freestanding Hf0.5Zr0.5O2 membrane with (111) faces and 8 cation layers, derived from the monoclinic P21/c polymorph, Hf and Zr in alternate planes, in-plane lattice relaxed, with areas as cut, bare by one-shot HSE06 on r2SCAN+rVV10 orbitals and geometries (remark: not checked against measurements; the k-mesh can miss a band edge) -> electron affinity (E_vac − bulk E_C), higher-E_vac face 2.60 eV, electron affinity from the bulk CBM at the surface with the lower vacuum level 2.57 eV
freestanding (111)-oriented ZrO2 thin film 4 cation layers thick, cut from the ferroelectric orthorhombic Pca2_1 phase, polar axis c, bare by HSE06 on r2SCAN+rVV10 geometries (remark: not checked against measurements; the k-mesh can miss a band edge) -> E_vac − E_CBM(bulk) at the positive polar face 2.06 eV, electron affinity (EA) based on the bulk conduction band edge, on the face with negative polarisation charge 3.24 eV
freestanding HfO2 membrane with (010) faces and 6 cation layers, derived from the monoclinic P21/c polymorph, with 2 HF taken up on each face per 26 Å² cell by r2SCAN+rVV10 (remark: not checked against measurements; sensitive to the arrangement of H; the k-mesh can miss a band edge) -> EA (bulk band edge, mean of both faces) 3.00 eV